| Compound | Space group | System | Theory | Remark | Result | experiment |
|---|---|---|---|---|---|---|
| tin monoxide (SnO) | F-43m | - | PBEsol | - | density 5.754 g/cm³; mean distance to the nearest neighbour 2.328 Å; lattice constant a 5.377 Å; mean distance from the Sn site to its 4 nearest neighbours 2.328 Å | SnO (P4/nmm): density = 6.45 g/cm³ (given as specific gravity) |
| Fe5Co3Ni2 | Cmmm | - | PBEsol | - | longest distance from Co to its first shell of neighbours 2.550 Å | - |
| ScTaP2Cl2 | P-6m2 | - | rev-vdW-DF2 | - | density of states within about 0.2 eV of the Fermi level 0.594 states/eV per atom | - |
| CuGaOS | P3m1 | - | PBEsol | - | volume 14.9 Å³ per atom | - |
| titanium disulfide (TiS2) | - | atomically thin sheet | rSCAN | - | ionization potential 6.15 eV | - |
| chromium vanadate (CrVO4) | I4_1md | [100]–[001] shear strain: +1.5% | PBE | - | net moment 0.50 μB per atom | - |
| Mn3IrN | P-4m2 | -1.6% [100] uniaxial strain | PBE | - | net moment 0.00 μB per atom | - |
| HfSi3O8 | P2 | (001) in-plane biaxial strain of +1.5% | PBE | - | longest distance from O to its first shell of neighbours 2.020 Å; strain normal to the (001) plane -0.931 % | - |
| SrCaTi2O6 | Amm2 | - | r2SCAN | - | volume 11.8 Å³ per atom | - |
| InSe | - | sheet | r2SCAN | - | electron affinity 4.14 eV | - |
| BaAg5 | P6/mmm | (0001) in-plane biaxial strain of -0.8% | PET-OMat-S (machine-learned potential) | - | energy relative to the unstrained cell 0.602 meV/atom; mean in-plane stress, positive in tension -0.522 GPa | - |
| Li6In5Al | P3m1 | at p = 2.5 GPa | LDA | - | volume 17.2 Å³ per atom | - |
| O3-sodium cobalt oxide | R-3m | - | PBE+U | - | calculated band gap 2.37 eV | - |
| In2Ga2AlN5 | Imm2 | under biaxial strain of +2% in the (001) plane, other dimensions fixed | MACE-MPA-0 (machine-learned potential) | - | energy relative to the unstrained cell 9.495 meV/atom; mean in-plane stress, positive in tension 5.539 GPa | - |
| Hf2ZrWC4 | C2/m | - | LAK | - | calculated band gap 0.00 eV | - |
| CdI2-type tin diselenide | - | +0.5% [11-20] uniaxial strain | MACE-MPA-0+D3(BJ) (machine-learned potential) | without LO-TO splitting | top optical phonon 212 cm⁻¹ | - |